DFT results

clean Ru(0001), surface Ru atom (bonded to 9 Ru, and to Ta of the adsorbate; level with the adsorbate-free surface's top heavy atom) beside the adsorbed product of the step TaCl5 → TaCl4* + Cl*, surface coverage 0.99 nm⁻² / PBEsol ΔSCF on r²SCAN+rVV10 geometries (remark: its lab check passed, but had no case like this; the product may have lower forms) / Ru 3d5/2 binding energy (referenced to the Fermi level, calibrated to one measured line) 279.71 eV / Ru 3d5/2 BE shift from the substrate signal -0.29 eV